Simulation summary

crystal & space group & case & theory & remark & surface formation energy [J/m^2] & experiment \\
\hline
Gd2Te3 & Pnma & (100) surface, 11.9 Å film & HISS & doubtful: it includes the strain energy of another functional's geometry & 0.28 & - \\
orthorhombic Zr₃TiVN₅ & Imm2, no. 44 & (010)-oriented surface, 4.4 Å slab & DFT (PBEsol) & not the ground state & 1.45 & - \\
CoPt2Cu4 & Immm & (010) surface, 3.6 Å film & r2SCAN meta-GGA & - & 1.86 & - \\
tetragonal BaYBi & I4/mmm, no. 139 & (100)-oriented surface, 7.3 Å slab & GAM & doubtful: it includes the strain energy of another functional's geometry & 0.61 & - \\
Ga2STe2 & Imm2 & (100) surface, 8.2 Å film & r²SCAN+SOC & doubtful: it includes the strain energy of another functional's geometry & 0.33 & - \\
orthorhombic CoPt₆Ni₅ & Cmmm, no. 65 & (010)-oriented surface, 11.4 Å slab & DFT (PBEsol) & - & 2.40 & - \\
orthorhombic Ti₂N₂O & Cmc2₁, no. 36 & (010)-oriented surface, 6.0 Å slab & HSE06 hybrid DFT & - & 1.43 & - \\
monoclinic MnAsSe & P2₁/c, no. 14 & (001)-oriented surface, 5.3 Å slab & PET-OMat-S (machine-learned potential) & - & 0.42 & - \\
tetragonal CaIr₂In₇ & I4/mmm, no. 139 & (100)-oriented surface, 4.6 Å slab & HSE06 hybrid DFT & doubtful: it includes the strain energy of another functional's geometry & 0.86 & - \\
monoclinic Sc₂Au₂Zn₃ & C2/m, no. 12 & (100)-oriented surface, 13.2 Å slab & r2SCAN meta-GGA & - & 1.38 & - \\
Ga3Al3Sb2PAs3 & Cm & (010) surface, 6.1 Å film & PBEsol+D3 & doubtful: it includes the strain energy of another functional's geometry & 0.90 & - \\
tetragonal HfGaAl & P4/nmm, no. 129 & (100)-oriented surface, 9.6 Å slab & HSE06 hybrid DFT & doubtful: it includes the strain energy of another functional's geometry & 1.75 & - \\
Ni3Sn-type La₃Al & P6₃/mmc, no. 194 & (0001)-oriented surface, 8.1 Å slab & DFT (PBEsol) & - & 0.93 & - \\
CsCl-type caesium hydride & - & (110)-oriented surface, 15.8 Å slab & PET-OMAD-S (machine-learned potential) & - & 0.17 & - \\
rhombohedral Ca₄Au₂Ge & R3̄m, no. 166 & (101̄1)-oriented surface, 12.9 Å slab & HSE06 hybrid DFT & doubtful: it includes the strain energy of another functional's geometry & 0.69 & - \\
face-centered cubic zirconium & - & (110)-oriented surface, 14.2 Å slab & PBEsol+SOC & - & 1.83 & Zr (α (hcp), P63/mmc): mean surface energy 1.9 J/m² \\